{"formula": "(001)-oriented silicon with an otherwise bare 2×1 surface and rebonded SB step edges", "case": "reaction H* + H* → H2(g) (recombinative desorption) at the two atoms of the upper terrace's last dimer (Si-H and Ge-H), 4.73 nm² surface cell", "xc": "HSE06-D3(BJ)//r2SCAN+rVV10", "remark": "r2SCAN+rVV10 missed its lab check on barriers; a structure isn't fully relaxed; its electronic state is in doubt; the steps were kept buckled, though a level form with spins is lower in some methods", "reverse reaction barrier relative to the adsorbed product state [eV]": 0.46}
{"formula": "a Si dangling bond (backed by two Si and one O) near the interface of HfO2/SiO2 on Si(001)", "case": "0.5 Å into the Si from interface 4, the lower (001) face of Si against SiO2, total charge +1, reaction: Si-H → bare Si + H in a nearby bond", "xc": "HSE06", "remark": "one path at one site in one model; this method missed its lab check", "E_a,rev [eV]": 0.90}
{"formula": "ordinary Si-Si bond near the interface between SiO2 and Si(001) (model 3)", "case": "1.6 Å into the Si from interface 1, total charge +1, reaction: Si-H-Si → Si-Si + H on a nearby anion", "xc": "HISS", "remark": "one path at one site in one model; the products have a lower arrangement; not checked against measurements", "E_a,rev [eV]": 1.12, "energy difference between final and initial states, E_f − E_i [eV]": 0.60}
{"formula": "O vacancy in the vicinity of the a-InGaZnO4/a-SiO2 interface", "case": "6.3 Å into the amorphous InGaZnO4 from interface 2, total charge 0, reaction: the O vacancy + H2 → 2 H on its cations", "xc": "r2SCAN+rVV10", "remark": "one path at one site in one model; the products have a lower arrangement; not checked against measurements", "E_a,rev [eV]": 0.71}
{"formula": "O vacancy in the vicinity of the a-SiO2/a-HfO2 interface", "case": "5.4 Å into the amorphous SiO2 from interface 1, total charge 0, reaction: Si-Si + H2 → Si-H + H-Si", "xc": "HISS", "remark": "one path at one site in one model; the products have a lower arrangement; not checked against measurements", "E_a,rev [eV]": 1.91, "energy difference between final and initial states, E_f − E_i [eV]": 1.60}
{"formula": "an As dangling bond (backed by one Al, one Ga and one In) near the interface of Al2O3 on As-terminated In0.5Ga0.5As(001)", "case": "1.0 Å into the In0.5Ga0.5As from interface 2, the lower As-terminated (001) face of In0.5Ga0.5As against Al2O3, total charge 0, reaction: As-H + HF → As-F + H2", "xc": "RPBE", "remark": "one path at one site in one model; an end point may not be fully relaxed; more than one step, with one saddle converged; not checked against measurements", "E_a,rev [eV]": 0.16}
{"formula": "Si(100) 2×1 with both atoms of every dimer bearing one Cl", "case": "etch step (*Ge)2(*SiCl)SiCl + Cl(g) → (*Ge)2SiCl2 + *SiCl• (Cl• breaking the Si-Si dimer bond; Ge in place of two of the site's Si neighbours), 1.18 nm² surface cell", "xc": "HSE06-D3(BJ)//r2SCAN+rVV10", "remark": "this method missed its lab check on barriers; its electronic state is in doubt; other bonds change too; semilocal DFT tends to lower or remove radicals' barriers; the etchant has already bound at the start; the path was followed in a higher electronic state; the saddle covers only part of the step; the saddle may be that of another motion", "reverse reaction barrier [eV]": 0.83}
{"formula": "an O vacancy near the interface of amorphous HfO2 on amorphous InGaZn4O7", "case": "0.8 Å into the amorphous HfO2 from interface 2, total charge 0, reaction: the O vacancy + H2 → 2 H on its cations", "xc": "r2SCAN+rVV10", "remark": "one path at one site in one model; not checked against measurements", "E_a,rev [eV]": 0.87}
{"formula": "amorphous SiO2 with 4.1 OH per nm²", "case": "reaction O-H* + SiH2(NEt2)2 → O-SiH2(NEt2)* + HNEt2 (first ligand exchange), 1.45 nm² cell", "xc": "rev-vdW-DF2//r2SCAN+rVV10", "remark": "r2SCAN+rVV10 missed its lab check on barriers; a higher saddle may lie on the way; one patch of a glass that a learned potential made; the by-product is still bonded", "reverse reaction barrier relative to the adsorbed product state [eV]": 0.12}
{"formula": "β-Si3N4(0001) substrate with reactive-site densities of 6.0 NH2/nm² and 6.0 NH/nm²", "case": "reaction N-H* + MoF6 → N-MoF5* + HF (first ligand exchange), 1.50 nm² surface cell", "xc": "HSE06-D3(BJ)//r2SCAN+rVV10 with a ωB97M-V cluster correction", "remark": "r2SCAN+rVV10 missed its lab check on barriers; a lower path may exist; other bonds change too", "reverse reaction barrier relative to the adsorbed product state [eV]": 1.31}
{"formula": "O vacancy in the vicinity of the a-In3GaZn2O8/a-Al2O3 interface", "case": "0.6 Å into the amorphous In3GaZn2O8 from interface 2, total charge +1, reaction: H in the O vacancy → the vacancy + H on a nearby anion", "xc": "HISS", "remark": "one path at one site in one model; the products have a lower arrangement; not checked against measurements", "E_a,rev [eV]": 0.87, "energy difference between final and initial states, E_f − E_i [eV]": 0.98}
{"formula": "O vacancy in the vicinity of the a-InGa3Zn2O8/a-Al2O3 interface", "case": "1.7 Å into the amorphous InGa3Zn2O8 from interface 2, total charge +2, reaction: H in the O vacancy + H on a nearby anion → the vacancy + H2", "xc": "r2SCAN", "remark": "one path at one site in one model; may include a change elsewhere in the stack; not checked against measurements", "E_a,rev [eV]": 0.87}
{"formula": "hydroxylated bixbyite Y2O3(111) with 3.1×10¹⁴ cm⁻² bridging OH groups", "case": "reaction O-H* + HfCl4 → O-HfCl3* + HCl (first ligand exchange), 1.94 nm² surface cell", "xc": "RPBE//r2SCAN+rVV10", "remark": "r2SCAN+rVV10 missed its lab check on barriers; a barrierless path may exist; a lower path may exist; other bonds change too; the saddle may be that of another motion", "reverse reaction barrier relative to the adsorbed product state [eV]": 0.06, "overall energy barrier including desorption (largest rise from any state to a later one) [eV]": 1.33}
{"formula": "ScF3(100) at its fivefold site", "case": "ligand transfer F* + HCl → Cl* + HF, which hands Cl to a top Sc atom (originally bonded to 5 F), 1.62 nm² surface cell", "xc": "rev-vdW-DF2//r2SCAN+rVV10", "remark": "r2SCAN+rVV10 missed its lab check on barriers; a barrierless path may exist; a higher saddle may lie on the way; a lower path may exist; the saddle covers only a later part of the step; the saddle covers only part of the step; the saddle may be that of another motion", "activation energy of the reverse reaction, measured from the adsorbed products [eV]": 0.26}
{"formula": "Cl-covered Ge(110)", "case": "reaction GeH4(g) + Cl* → GeH3* + HCl(g) (exchange with a surface group; the two bonds swap partners) at a surface Ge atom, 1.36 nm² cell", "xc": "ωB97M-V//r2SCAN+rVV10 with a CCSD(T) cluster correction", "remark": "not checked against measurements; a state may be no true minimum; includes the strain of a crowded layer", "reverse reaction barrier relative to the adsorbed product state [eV]": 0.48}
{"formula": "DB_In (back bonds to 2 P + 1 O) near the Al2O3/InP interface on the In-terminated (001) face of InP", "case": "0.4 Å into the InP from interface 2, the lower cation-terminated (001) face of InP against Al2O3, total charge 0, reaction: In-H → bare In + H in a nearby bond", "xc": "r2SCAN", "remark": "one path at one site in one model; the bonds that change differ from those named; the products have a lower arrangement; not checked against measurements", "E_a,rev [eV]": 0.91, "energy difference between final and initial states, E_f − E_i [eV]": 0.29}
{"formula": "aminated m-HfO2(001) (3.8 bridging NH2/nm², 3.8 bridging OH/nm²)", "case": "etch step *Hf + *OH + HF(g) → *Hf-F + H2O(g) (HF turning OH into H2O), 1.06 nm² surface cell", "xc": "HSE06-D3(BJ)//r2SCAN+rVV10", "remark": "not checked against measurements; other bonds change too; the surface is metastable, as it has a lower form", "activation energy of the reverse reaction, measured from the adsorbed products [eV]": 0.32, "overall barrier including desorption (largest rise from any state to a later one) [eV]": 0.35}
{"formula": "amorphous Si2N2O with NH2, OH and NH surface densities of 1.7, 3.4 and 3.4 nm⁻², respectively", "case": "etch step (*O)SiF3 + HF(g) → *OH + SiF4(g) (HF breaking the last Si-O back bond; once the site has reacted with 2 HF; the site also has a dative bond to *NH2), at the Si that starts bonded to F at 1.64, F at 1.64, F at 1.67, N at 1.75 and O at 1.77 Å, whose 1.77 Å bond breaks, 1.18 nm² cell", "xc": "RPBE//r2SCAN+rVV10", "remark": "r2SCAN+rVV10 missed its lab check on barriers; a higher saddle may lie on the way; its edge-sharing tetrahedra may be unusually reactive; one patch of a glass that a learned potential made; one site of one small amorphous model; other bonds change too; the reference surface relaxed to a lower form; the saddle covers only a later part of the step; the saddle covers only part of the step; the surface is metastable, as it has a lower form", "activation energy of the reverse reaction starting from the adsorbed products [eV]": 2.80}
{"formula": "GaN(0001), with three Cl for every four top Ga atoms", "case": "etch step *GaCl2 + HF(g) → *GaCl2-F + H (on 1 N) (HF splitting its H-F bond), 1.05 nm² surface cell", "xc": "r2SCAN+rVV10", "remark": "not checked against measurements; a barrierless path may exist; a higher saddle may lie on the way; other bonds change too; the polar slab has an unscreened field; the product isn't quite the equation's; the saddle covers only a later part of the step; the saddle covers only part of the step", "reverse reaction barrier [eV]": 0.57}
{"formula": "Si dangling-bond defect backed by Ge, O and Si, one each, near the interface of HfO2/SiO2 on Si0.5Ge0.5(001) strained to Si", "case": "0.7 Å into the Si0.5Ge0.5 from interface 1, the upper (001) face of Si0.5Ge0.5 against SiO2, total charge 0, reaction: Si• + H2O → Si-OH + H", "xc": "HSE06", "remark": "one path at one site in one model; the released atom ends up bonded, not free; the products have a lower arrangement; not checked against measurements", "E_a,rev [eV]": 0.82}
{"formula": "bare rutile SnO2(110)", "case": "etch step CHF3(g) → CF2 (near the surface, with no covalent bond to it) + F (on 1 Sn) + H (on 1 O) (CHF3 breaking its C-F bond), 1.29 nm² cell", "xc": "r2SCAN+rVV10", "remark": "not checked against measurements; sensitive to the slab's thickness; the product is barely a minimum", "E_a,rev [eV]": 0.02}
{"formula": "an O vacancy near the interface of amorphous HfO2 on amorphous Al2O3", "case": "0.9 Å into the amorphous Al2O3 from interface 1, total charge 0, reaction: the O vacancy + H2 → 2 H on its cations", "xc": "r2SCAN+rVV10", "remark": "one path at one site in one model; the products have a lower arrangement; not checked against measurements", "E_a,rev [eV]": 1.22, "energy difference between final and initial states, E_f − E_i [eV]": -1.07}
{"formula": "O vacancy in the vicinity of the a-In2O3/a-HfO2 interface", "case": "0.5 Å into the amorphous In2O3 from interface 2, total charge +1, reaction: H in the O vacancy → the vacancy + H on a nearby anion", "xc": "HISS", "remark": "one path at one site in one model; an end point may not be fully relaxed; may include a change elsewhere in the stack; the products have a lower arrangement; not checked against measurements", "E_a,rev [eV]": 0.75, "energy difference between final and initial states, E_f − E_i [eV]": 0.43}
{"formula": "a Si dangling bond (backed by two N and one O) near the interface of Si4O5N2 on Si(001)", "case": "1.9 Å into the amorphous Si4O5N2 from interface 1, total charge 0, reaction: Si-H + NH3 → Si-NH2 + H2", "xc": "HSE06", "remark": "one path at one site in one model; a route with other bond changes is lower; an end point may not be fully relaxed; more than one step, with one saddle converged; not checked against measurements", "E_a,rev [eV]": 2.51}
{"formula": "a Ga dangling bond (backed by three N) near the interface of Al2O3 on Al0.25Ga0.75N(0001)", "case": "0.9 Å into the Al0.25Ga0.75N from interface 1, the Ga face, (0001), of Al0.25Ga0.75N against Al2O3, total charge 0, reaction: Ga• + HF → Ga-F + H", "xc": "LC-ωPBE", "remark": "one path at one site in one model; the released atom ends up bonded, not free; not checked against measurements", "E_a,rev [eV]": 0.65}
{"formula": "a Ga dangling bond (backed by two As and one O) near the interface of Al2O3 on Ga-terminated GaAs(001)", "case": "0.5 Å into the GaAs from interface 2, the lower cation-terminated (001) face of GaAs against Al2O3, total charge 0, reaction: Ga• + NH3 → Ga-NH2 + H", "xc": "r2SCAN", "remark": "one path at one site in one model; the released atom ends up bonded, not free; not checked against measurements", "E_a,rev [eV]": 0.39}
{"formula": "a-InGaZnO4 with 6.9 OH/nm²", "case": "reaction O-H* + O-SiMe2(NMe2)* → (O)2SiMe2* + HNMe2 (later ligand exchange; following O-H* + SiMe2(NMe2)2 → O-SiMe2(NMe2)* + HNMe2; the grafted Si is bonded to one O of the surface), 1.16 nm² surface cell", "xc": "HSE06-D3(BJ)//r2SCAN+rVV10", "remark": "r2SCAN+rVV10 missed its lab check on barriers; a higher saddle may lie on the way; may be largely strain; one patch of a glass that a learned potential made; other bonds change too; the saddle covers only part of the step", "reverse reaction barrier relative to the adsorbed product state [eV]": 0.45, "overall energy barrier including desorption (largest rise from any state to a later one) [eV]": 1.25}
{"formula": "bare Ru(0001)", "case": "reaction SiCl4 → SiCl3* + Cl* (dissociative adsorption), 1.01 nm² cell", "xc": "r2SCAN+rVV10", "remark": "this method missed its lab check on barriers; other bonds change too", "E_a,rev [eV]": 2.89}
{"formula": "Si dangling bond with three Si back-bonds near the SiO2/Si0.75Ge0.25(001) interface, the Si0.75Ge0.25 strained to Si", "case": "0.8 Å into the Si0.75Ge0.25 from interface 2, total charge 0, reaction: Si• + HF → Si-F + H", "xc": "RPBE", "remark": "one path at one site in one model; the released atom ends up bonded, not free; the products have a lower arrangement; not checked against measurements", "E_a,rev [eV]": 1.17, "energy difference between final and initial states, E_f − E_i [eV]": -0.26}
{"formula": "W(110) with a terrace Cl coverage of 3.5 nm⁻²", "case": "etch step *WOCl2 + *Cl → WOCl3(g) (the W is an adatom, and takes Cl from the terrace), 1.13 nm² surface cell", "xc": "r2SCAN+rVV10", "remark": "not checked against measurements; a higher saddle may lie on the way; the product is barely a minimum", "activation energy of the reverse reaction, measured from the adsorbed products [eV]": 0.00}
{"formula": "near-interface N vacancy in Al2O3/GaN(0001)", "case": "4.1 Å into the GaN from interface 1, the Ga face, (0001), of GaN against Al2O3, total charge +2, reaction: H in the N vacancy → the vacancy + H on a nearby anion", "xc": "HISS", "remark": "one path at one site in one model; the products have a lower arrangement; not checked against measurements", "E_a,rev [eV]": 1.13, "energy difference between final and initial states, E_f − E_i [eV]": 1.47}
{"formula": "near-interface Ge dangling bond with three Ge back-bonds at GeO2/Ge(001)", "case": "0.9 Å into the Ge from interface 1, total charge 0, reaction: Ge-H + H2O → Ge-OH + H2", "xc": "r2SCAN", "remark": "one path at one site in one model; the products have a lower arrangement; not checked against measurements", "E_a,rev [eV]": 0.74, "energy difference between final and initial states, E_f − E_i [eV]": 1.02}